B2 CoFe [Pm-3m] / LDA / magnetic moment 2.22 μB per atom; vs experiment: saturation moment per atom 2.5 μB (ordered CsCl type, 298 K, atomically ordered, approximate value)
TlNaF2 [R-3m], (11-20) surface, 7.0 Å thick layer / PBEsol / calculated smallest direct gap 3.140 eV
SnSiGe2 [P3m1] / PET-OMAD-S (machine-learned potential) / volume 24.7 Å³ per atom
Ti2NCl [P-6m2], O substituting for N, 1 in 9 / MACE-MPA-0 (machine-learned potential) / substitution energy -2.04 eV